First-principles data

Re2B (space group #140), Fe-for-Re substitution (Fe_Re), 1/16 substitution; DFT-LDA; substitution energy: -0.29 eV
Ru2Co3Si5 (space group #123), Ir-for-Co substitution (Ir_Co) (14-fold site), 1/12 substitution; PET-OMat-S (machine-learned potential); substitution energy: 0.31 eV
TiP-type HfP, Se-for-P substitution (Se_P) (site 2 of 2), 1/16 substitution; DFT-LDA (remark: doubtful: it includes the strain energy of another functional's geometry); substitution energy: 0.90 eV
Hf2CN (space group #166), B-for-C substitution (B_C), 1/7 substitution; GGA-PBEsol; substitution energy: 1.06 eV
MgZnSe2 (space group #156), Cd-for-Zn substitution (Cd_Zn), 1/9 substitution; PBE+D4 (remark: doubtful: it includes the strain energy of another functional's geometry); substitution energy: 0.11 eV
SnSi5Ge6 (space group #156), Ga-for-Si substitution (Ga_Si) (site 3 of 5), 1/15 substitution; r²SCAN (remark: doubtful: it includes the strain energy of another functional's geometry); substitution energy: -0.21 eV
GaAl3As3Bi (space group #160), Sn-for-Ga substitution (Sn_Ga), 1/4 substitution; r²SCAN; substitution energy: 1.42 eV
TaSnS2Se2 (space group #6), P-for-S substitution (P_S) (next to 2 Sn and 1 Ta), 1/8 substitution; r2SCAN+D3(BJ) (remark: doubtful: it includes the strain energy of another functional's geometry); substitution energy: 1.63 eV